Simulation summary

[PBEsol] SrNi2Si2N (I4/mmm, no. 139): E_f = -0.84 eV per atom
[PET-OMat-S (machine-learned potential)] NbHfAl (Imma, no. 74) (remark: doubtful: it relaxed to a cell whose proportions differ from the given one's by over 8%): lowest Γ-point phonon frequency excluding acoustic modes (imaginary reported as negative) = -95.09 cm-1
[PBEsol] K2AgLiTeSe (I212121, no. 24): bulk modulus B = 26 GPa
[HSE06] HgO2 (Pa-3, no. 205), pressure: 15 GPa: calculated lowest direct band-gap energy E_dir = 1.190 eV